Task: estimate the rev-vdW-DF2 result for the dissociation of adsorbed HI into adsorbed H and I on Ru(0001) with 6.9 preadsorbed Cl atoms per nm² (slab cell with a surface area of 1.02 nm²) (remark: this method missed its lab check on clean surfaces' barriers; any barrier to entering the layer is left out).
Answer: apparent activation barrier, referenced to the gas-phase reactant -0.11 eV

Task: estimate the r2SCAN+rVV10//rev-vdW-DF2 result for the formation of CH3CH(CH3)O* and H* from CH3CH(CH3)OH* on the Mo(110) slab with Cp preadsorbed at a surface density of 2.3 nm⁻² (slab cell with a surface area of 1.75 nm²) (remark: the same calculation in rev-vdW-DF2 missed its lab check on clean surfaces' barriers; any barrier to entering the layer is left out).
Answer: apparent activation barrier, referenced to the gas-phase reactant -0.69 eV

Q: What does r2SCAN+rVV10//rev-vdW-DF2 give for the bond-breaking step H2O* → OH* + hydrogen adatom on rhodium (211) with a preadsorbed CH2CHCH2 density of 2.8 nm⁻² (slab cell with a surface area of 1.07 nm²) (remark: the same calculation in rev-vdW-DF2 missed its lab check on clean surfaces' barriers; any barrier to entering the layer is left out; the slab's lower magnetic state isn't used)?
A: The apparent activation barrier, referenced to the gas-phase reactant is 0.15 eV.

Q: What does optB88-vdW//rev-vdW-DF2 give for the reaction IrCp(CO)2* → Ir(cyclo[CCHCHCHCH])(CO)2* + H* on Ir(111) precovered with 1.2 (Cp) per nm² (slab cell with a surface area of 1.61 nm²) (remark: the same calculation in rev-vdW-DF2 missed its lab check on clean surfaces' barriers)?
A: The apparent activation barrier, referenced to the gas-phase reactant is -2.43 eV and the transition-state destabilisation relative to the clean surface, both energies referenced to the gas (positive = less stable) is 0.21 eV.